{"compound": "parallel GaS homobilayer undergoing a sliding-induced stacking transition from AbbA BccB to AbbA CaaC", "system": "at 8 GPa vertical pressure, sites listed from the bottom up, capitals for anions", "method": "r²SCAN+rVV10", "remark": "this method missed its lab check", "domain wall width w_shear (FK model) [nm]": 1.98}
{"compound": "IrCl3···HI precursor complex on the gas-phase oxidative-addition pathway to IrHCl3I", "system": "triplet state", "method": "ωB97X-D3(BJ)", "entropy difference ΔS vs. free reactants (298 K, 1 bar) [J/(mol K)]": -136.7, "Hirshfeld partial charge summed over the first reactant's atoms [e]": -0.36, "excess of spin-up over spin-down electrons on the first reactant's atoms": 1.95}
{"compound": "Zn diffusion along the Σ5 (001) twist grain boundary in fcc Cu", "method": "GGA-PBEsol", "remark": "the same calculation in r2SCAN missed its lab check", "relative energy of substitutional Zn, referenced to the most stable Zn state there [eV]": 0.00, "energy of the Zn_Cu–v_Cu pair above the most favourable Zn configuration there [eV]": 0.60, "energy difference between the Zn interstitial or interstitialcy and the most stable state of Zn there [eV]": 0.68}
{"compound": "wurtzite GaN with Mg on 18.8% of the cation sites and compensating vacancies on 6.25% of the N sites", "system": "stress-free, one quasi-random Ga39Mg9N45 cell", "method": "HSE06 on r²SCAN+rVV10 geometries", "remark": "this method missed its lab check", "theoretical bandgap (counting any defect levels) [eV]": 1.54}
{"compound": "AlSc", "space_group": "Pm-3m", "system": "isolated 1.85 nm thick (111) slab, thickness 19 atomic layers, two Al-terminated surfaces, T = 300 K, I ∥ [10-1], resolved by atomic-sphere weights", "method": "r²SCAN", "relative contribution of atomic layer 1 from the top (aluminum) to the ballistic conductance [%]": 2.7, "relative contribution of atomic layer 2 from the top (scandium) to the ballistic conductance [%]": 9.4, "relative contribution of atomic layer 3 from the top (aluminum) to the ballistic conductance [%]": 0.6, "relative contribution of atomic layer 4 from the top (scandium) to the ballistic conductance [%]": 8.6, "relative contribution of atomic layer 5 from the top (aluminum) to the ballistic conductance [%]": 1.1, "relative contribution of atomic layer 6 from the top (scandium) to the ballistic conductance [%]": 9.4}
{"compound": "the reaction acac* + NH3* → Hacac* + NH2* on Ir(100)", "system": "Hacac: acetylacetone (enol), acac: acetylacetonate", "method": "rev-vdW-DF2", "N-H bond length in the transition state (breaking bond) [Å]": 2.36, "O-H separation at the saddle point for the nascent bond [Å]": 0.99, "ν‡ (magnitude of the imaginary frequency, fixed slab) [cm⁻¹]": 239, "net QTAIM charge on the adsorbate in the transition state [e]": -0.66, "ΔZPE‡ (forward) [eV]": -0.05}
{"compound": "AlOs", "space_group": "Pm-3m", "system": "vacancy-mediated Cu diffusion, at an Al lattice site with a paired Al vacancy, rich limits bounded by the pure elements or by spontaneously forming vacancies, no competing compounds included", "method": "r²SCAN", "remark": "this method missed its lab check; an upper bound; a lower path may be missing; diffusion in real samples may be far faster", "Os-rich activation energy for diffusion via equilibrium vacancies [eV]": 5.44, "Al-rich activation energy for diffusion via equilibrium vacancies [eV]": 6.32}
{"compound": "GaN(0001), with three F for every four top Ga atoms", "system": "ligand transfer F* + SiCl2(CH3)2 → Cl* + SiFCl(CH3)2, which hands Cl to a top Ga atom (originally bonded to 3 N and 3 F), 1.40 nm² cell", "method": "ωB97M-V//r²SCAN+rVV10", "remark": "not checked against measurements; other bonds change too; the polar slab has an unscreened field", "reactant adsorption energy before reaction (negative means binding) [eV]": -1.36, "reaction energy from the separated reactants to the separated products [eV]": -0.82, "reaction energy before product desorption, relative to the separated reactants [eV]": -2.19, "E_des of the gaseous product [eV]": 1.38}